Computed values

Formula, Space group, Case, Theory, Remark, Result
Ba₂Mg₆In(100) surface, "C2/m, No. 12", 21.2 Å thin film, optB88-vdW, doubtful, density of states within about 0.2 eV of the Fermi energy 0.576 states/eV per atom
CaSi2, I41/amd, -, DFT-LDA, -, density of states within about 0.4 eV of the Fermi energy 0.289 states/eV per atom
Pd₅AuAg₂, "Pbam, No. 55", "neutral vacant Ag site, 32-atom supercell, referenced to the pure elements", HSE, doubtful: it includes the strain energy of another functional's geometry, ΔE_f 1.61 eV
Ag7Cu3, Amm2, "(010) surface, 6.0 Å film", GGA-PBEsol, doubtful, density of states within about 0.2 eV of the Fermi energy 0.337 states/eV per atom
CaFeO₂Cl, "C2/m, No. 12", -, HSE03, not the ground state, net spin moment 1.00 μ_B/atom
BaAu₂BiSb(100) surface, "P4/nmm, No. 129", 7.4 Å thin film, PET-OMAD-S (machine-learned potential), -, surface energy per unit area 0.50 J m-2
YScVAsO₈, "I4̄m2, No. 119", -, LDA+U, -, mean atomic volume 12.1 A^3/atom
TaMnGe(101̄0) surface, "P6̄2m, No. 189", 11.1 Å thin film, HSE, doubtful: the result may owe much to the strain of another method's geometry, net spin moment 0.92 μ_B/atom